Calculations on a vacant arsenic site in As₂O₅ (P2₁2₁2₁) (site at 0.12 0.65 0.9, multiplicity 4, Wyckoff letter a) with HSE06 yield a trap level Et − Ev (4−/3−) of 3.61 eV and a trap depth Ec − Et (4−/3−) of 0.16 eV.
With DD-RSH-CAM, we obtain for lithium at the strontium position in V₂SnSrO₈ (C2/c) a trap level Et − Ev (−/0) of 2.43 eV and a trap depth Ec − Et (−/0) of 4.46 eV.
Calculations on Pd on C's site in C (Fd-3m) with DD-RSH-CAM yield a trap level Et − Ev (+/2+) of 1.23 eV, a trap depth Ec − Et (+/2+) of 4.35 eV, a trap level Et − Ev (0/+) of 2.52 eV, a trap depth Ec − Et (0/+) of 3.06 eV, a trap level Et − Ev (−/0) of 3.85 eV and a trap depth Ec − Et (−/0) of 1.72 eV.
With DD-RSH-CAM, we obtain for a vacant sulfur site in Cu₄KAsS₄ (P2₁) (site at 0.34 0.44 0.95, multiplicity 2, Wyckoff letter a) (remark: further charges may be stable) a trap level Et − Ev (0/+) of 0.95 eV and a trap depth Ec − Et (0/+) of 1.84 eV.